Calculations on vanadium dioxide (space group C2/m, no. 12) with r2SCAN+U yield an effective density of valence states at 300 K of 2.6e+19 per cm³, a distance to the next valence band of its spin of 1.14 eV and a distance to the valence top of the other spin of 1.94 eV. With r2SCAN+U+rVV10, we obtain for Cl4 Cs2 I2 V1 (space group Immm, no. 71) an effective density of valence states at 300 K of 8.1e+19 per cm³, a distance to the next valence band of its spin of 0.00 eV and a distance to the valence top of the other spin of 0.00 eV.